Experiment gives SiO2 (amorphous) a shear modulus of 30 GPa (quartz fiber). Experiment gives SiO2 (amorphous, fused silica) a Young's modulus of 72 GPa (fibre). With BEEF-vdW, we obtain for beta-cristobalite SiO2 (No. 122) a shear modulus (Hill average) of 31.22 GPa, a Young's modulus (Hill average) of 68.87 GPa, an elastic constant C11 of 88.71 GPa, an elastic constant C12 of -34.53 GPa and an elastic constant C13 of 20.46 GPa.
With r²SCAN, we obtain for ZrScNi7 (Cm) a volume of 12.6 Å³ per atom.